{"compound": "Rb6O2Te", "space_group": "Fm-3m, No. 225", "method": "r2SCAN meta-GGA", "magnetic moment [μ_B/atom]": 0.00}
{"compound": "CuMn2(PO4)3", "space_group": "P-1, No. 2", "method": "r2SCAN+U", "remark": "the magnetic order is undecided", "magnetic moment [μ_B/atom]": 0.33}
{"compound": "GeSi2As3", "space_group": "C2/m, No. 12", "method": "rev-vdW-DF2", "magnetic moment [μ_B/atom]": 0.00}
{"compound": "Ba2MnO3", "space_group": "C2/c, No. 15", "method": "HSE06 hybrid DFT", "magnetic moment [μ_B/atom]": 0.00}
{"compound": "BaZnF4 (barium zinc fluoride)", "space_group": "Cmc2_1, No. 36", "method": "r2SCAN meta-GGA", "magnetic moment [μ_B/atom]": 0.00}
{"compound": "LuCo3B2", "space_group": "P6/mmm, No. 191", "method": "r2SCAN meta-GGA", "magnetic moment [μ_B/atom]": 0.05}
{"compound": "Zr6ZnSn", "space_group": "Fm-3m, No. 225", "method": "r2SCAN meta-GGA", "magnetic moment [μ_B/atom]": 0.00}
{"compound": "Ca2NI", "space_group": "R-3m, No. 166", "method": "r2SCAN+rVV10", "magnetic moment [μ_B/atom]": 0.00}